Simulation summary

| compound | space group | case | functional | remark | substitution energy [eV] |
|---|---|---|---|---|---|
| Ti₄Pd | I4/mmm | Nb_Ti center (next to 1 Pd and 13 Ti), 1 out of 20 | r²SCAN+SOC | doubtful: it includes the strain energy of another functional's geometry | -0.20 |
| Sc4CSn2 | I4/mmm | Si substituting for C, 1 in 5 | r2SCAN | - | 2.62 |
| Heusler NbRu₂Al | - | Ga_Ru center, 1 out of 16 | r²SCAN+rVV10 | - | 2.12 |
| Nb₂Mo₂S₅Se₃ | P1 | P_Se center (site 1 of 3), 1 out of 6 | r2SCAN | doubtful: it includes the strain energy of another functional's geometry | 1.48 |
| Ni₂In₃ | P3̄m1 | Ta_In center (6-fold site), 1 out of 18 | SCAN+rVV10 | doubtful: it includes the strain energy of another functional's geometry | 0.77 |
| PuRu₂Si₂ | I4/mmm | In_Si center, 1 out of 10 | OFR2 | doubtful: it includes the strain energy of another functional's geometry | 2.47 |
| HfNi4Al3 | R-3m | Ge substituting for Al (8-fold site), 1 in 12 | MACE-MPA-0 (machine-learned potential) | - | 1.07 |
| La₄IrO₇ | C2/m | Ba_La center (8-fold site), 1 out of 12 | GAM | doubtful: it includes the strain energy of another functional's geometry | 2.44 |
| L21 Co₂FeAl | - | W_Al center, 1 out of 8 | r2SCAN | - | 1.47 |
| Hf₂SnSe₆ | - | Pb_Sn center in a sheet, 1 out of 4 | LDA | doubtful: it includes the strain energy of another functional's geometry | 0.93 |
| bilayer nickelate La326 | - | S_O center (4-fold site), 1 out of 18 | r2SCAN | doubtful: the cells may be in different spin or electronic states, so their differences needn't come from the stated change | 3.87 |
| Pd2Ge | P31m | Pb substituting for Ge (site 1 of 2), 1 in 9 | OFR2 | doubtful: it includes the strain energy of another functional's geometry | 1.62 |
| WRh₃ | P6₃/mmc | Nb_Rh center, 1 out of 18 | r2SCAN | - | 0.50 |
| triclinic CaSi₂O₅ | - | In_Si center (site 5 of 5), 1 out of 8 | r2SCAN | - | 6.98 |
| LaY₂ScP₄ | P2/m | Sn_P center (next to 1 La, 2 Sc and 3 Y), 1 out of 16 | r2SCAN | - | 2.87 |
| GaAlAs₂ | P3m1 | Pb_Ga center (site 1 of 3), 1 out of 12 | r2SCAN | - | 1.96 |
| BaCu₃InS₄ | Ama2 | Ga_In center, 1 out of 4 | r²SCAN+SOC | doubtful: it includes the strain energy of another functional's geometry | -0.24 |
| Sc5As4S | I4/m | Sb substituting for As, 1 in 16 | PET-OMat-S (machine-learned potential) | - | 1.24 |
| CsC | Pnma | B substituting for C (6-fold site), 1 in 16 | r2SCAN | - | 2.23 |
| ZrSn₃S₆Te₂ | Cm | P_S center (site 2 of 4), 1 out of 12 | r²SCAN+SOC | doubtful: it includes the strain energy of another functional's geometry | 1.43 |
| Zr3GaN | Cmcm | O substituting for N, 1 in 6 | HSE06 | - | -1.51 |
| NaAuGe | Imm2 | Pd_Au center, 1 out of 8 | HSE06 | - | -0.18 |
| VZn₇ | Fm3̄m | Hg_Zn center (next to 12 Zn), 1 out of 28 | HSE06 | doubtful | -0.71 |
| Ga5Al3Sb8 | Cmm2 | As substituting for Sb (next to 3 Al and 1 Ga), 1 in 16 | HSE06 | doubtful: it includes the strain energy of another functional's geometry | -0.45 |